Computed values

Compound  Space group  Method  Result  measured
LuPt2Cu3  No. 160  r2SCAN  N(EF) including spin-orbit coupling 0.34 per eV per atom; spin-orbit-corrected cohesive energy E_coh 4.93 eV atom⁻¹  -
wurtzite InP  P63mc  r2SCAN+rVV10 shifted to the HSE06 gap  no(589 nm) 3.30; refractive index n in the crystallographic c direction at λ = 589 nm 3.37  InP (F-43m): refractive index 3.549 (at 619.9 nm, spectroscopic ellipsometry), refractive index 3.5 (at 632 nm, 298 K)
C20H16N4O16Yb2  No. 2  r2SCAN+rVV10 shifted to the HSE06 gap  refractive index in the long-wavelength limit 1.70; ion-clamped dielectric constant 2.88; n(589 nm) 1.73; long-wavelength Δn 0.311; Δn(589 nm) 0.343; Vd 29  -
TaRu6Ga5  No. 65  r2SCAN  DOS at EF 0.66 per eV per atom  -
ZrNiCu4  F-43m  r2SCAN  R at λ = 450 nm 55 %; R at λ = 550 nm 60 %; R at λ = 633 nm 66 %; R at λ = 650 nm 65 %  -
Na3Pa2NbN6  No. 12  HSE06  calculated energy band gap 2.3 eV  -
Sc2IrGe  P21/m  r2SCAN  atomic volume 18 Å³ per atom  -
HfZr5Rh6  No. 12  r2SCAN  N(EF) including spin-orbit coupling 0.42 per eV per atom; spin-orbit-corrected cohesive energy E_coh 6.36 eV atom⁻¹  -
KNaV2O6  C2/c  r2SCAN shifted to the HSE06 gap  energy at which direct absorption first reaches 1 per micrometre 4.87 eV; calculated optical absorption onset relative to Eg 0.01 eV; energy at which direct absorption first reaches 10 per micrometre 4.95 eV; direct contribution to the absorption coefficient at 589 nm 0.00 per μm; ideal PCE at 0.5 μm absorber thickness (direct transitions only) 0.0 %  -
Y3Rh4In7  No. 12  r2SCAN  average partial charge on yttrium by Bader partitioning 1.71 e; average partial charge on rhodium by Bader partitioning -1.31 e; average partial charge on indium by Bader partitioning 0.01 e  -
monoclinic ErNiO3  -  r2SCAN+U  electron effective mass along b 0.94 m_e; electron effective mass at 15° from [10−1] 1.5 m_e; electron effective mass at 20° from [101] 2.2 m_e  -
VFePdPt  I-4m2  r2SCAN  μ_0M_s 0.25 T; spin polarization at EF -61 %  -